According to hybrid DFT (HSE06), In5AgSeS7 (R3m) (on the lattice of Sc5AgSeS7) has a calculated min. direct gap of 1.239 eV. According to DFT (r2SCAN), Mg2PdAl (P63/mmc) has a bulk modulus K of 81 GPa.